Computed values

* Cs8PbMg3(SeO4)8·24H2O (space group P-1): r2SCAN volume 12.7 Å³/atom
* CdBeSe<sub>2</sub> (space group I-42d): r2SCAN volume 22.2 Å³/atom